Computed values

zinc-blende GeSi in F-43m, Sn on Ge's site, ordered model, neutral by r2SCAN meta-GGA => Sn–Si interatomic distance (4 closest Si neighbours) 2.54 Å, Sn–Si stretching force constant for the 4 nearest Si neighbors 7.8 eV/Å²
3C-SiC in F-43m, Sn on C's site, neutral by HSE06 hybrid DFT => Sn–Si interatomic distance (4 closest Si neighbours) 2.27 Å, Sn–Si stretching force constant for the 4 nearest Si neighbors 18.7 eV/Å²
diamond cubic Si, substitutional Sn (Sn_Si), neutral by r2SCAN meta-GGA => Sn–Si interatomic distance (4 closest Si neighbours) 2.53 Å, Sn–Si stretching force constant for the 4 nearest Si neighbors 8.0 eV/Å²